Simulation summary

compound, space group, case, method, remark, result
monoclinic HfO2, "P2_1/c, #14", "B interstitial defect, charge -2, spin 1/2, about C1 symmetry, nucleus: O with 3 Hf at 2.02 to 2.13 Å, 2.68 Å from the atom with the most spin", DD-PBE0 on HSE06 geometries, this charge is never the stable one, "isotropic part of the ¹⁷O hyperfine tensor -13.0 MHz; oxygen-17 anisotropic hyperfine constant b, defined by A∥ = a + 2b -4.57 MHz; oxygen-17 quadrupole coupling constant (QCC) 0.97 MHz; Voronoi atomic spin population ρ 0.033 electrons"
amorphous SiO2 with 4.1 OH per nm², -, "reaction CF3COOH → O2CCF3* + H* (opening one of the surface's Si-O bonds), 1.45 nm² cell, gas at 10 Pa", transition-state theory on optB88-vdW//r2SCAN+rVV10, r2SCAN+rVV10 missed its lab check on sticking probabilities; a lower path may exist; one patch of a glass that a learned potential made; the slab has a lower form; with estimated vibrations, base-10 logarithm of the unimolecular rate constant from the adsorbed state in s⁻¹ at 250 °C -3.1
"a rearranged form of amorphous Al2O3 with OH, after replacing 1.8 OH per nm² by F", -, 1.11 nm² cell, HSE06//r2SCAN+rVV10, one patch of a glass that a learned potential made, "E_VBM − E_vac for the upper half of the slab -7.24 eV; lowest empty level of the top half of the slab, measured from vacuum -1.92 eV"
LaSi2, I41/amd, 0.2 at.% excess Si, RPBE + transition-state theory with r2SCAN vibrations, the same calculation in r2SCAN missed its lab check on diffusion in compounds; leaves out a mechanism that could be faster; a lower path may exist, "Ea of the formula-unit net-transport diffusivity (not tracer) at 300 °C, ∥ c 2.78 eV; log10 of the mass-transport (not tracer) diffusion coefficient of whole formula units in cm²/s at 100 °C along the c axis -38.9; log10 of the mass-transport (not tracer) diffusion coefficient of whole formula units in cm²/s at 300 °C along the c axis -25.7; log10 of the mass-transport (not tracer) diffusion coefficient of whole formula units in cm²/s at 400 °C along the c axis -22.1"